Computed values

Calculations on Cu9Se5 (I-4) with the learned potential PET-MAD, at its own relaxed structure and not DFT's yield a volume in a learned potential, at its own relaxed structure of 16.89 Å³ per atom, a formation energy in a learned potential, at its own relaxed structures of 0.029 eV per atom and an energy above rivals in a learned potential, at its own relaxed structures of 200 meV per atom.